* orthorhombic Ca₂Zn₄Al₃Sn (C222): SG4 calculated band gap 0.00 eV
* (10-10) trigonal Mg₂Pd₃Sb surface (P-3m1), 11.7 Å slab: DFT (LDA) calculated band gap 0.00 eV
* (1 1 0) cubic Cs₂GeBr₆ surface (Fm-3m), 15.1 Å slab: hybrid DFT (HSE06) calculated band gap 2.23 eV
* rhombohedral MgNi₃F₈ (R-3m), sheet, 2-layer: HSE03 calculated band gap 5.83 eV
* (0 0 1) monoclinic SrTcO₃ surface (C2/m), 12.3 Å slab: HISS calculated band gap 0.00 eV
* Co2ZrTi2Ge4 (C2/m): hybrid DFT (HSE06) calculated band gap 0.00 eV
* (1 1 0) cubic VMnRuCo surface (F-43m), 6.2 Å slab: DFT (LDA) (remark: doubtful) calculated band gap 0.00 eV
* (11-20) trigonal InCdTiCl₆ surface (P312), 13.2 Å slab: HSEsol calculated band gap 2.55 eV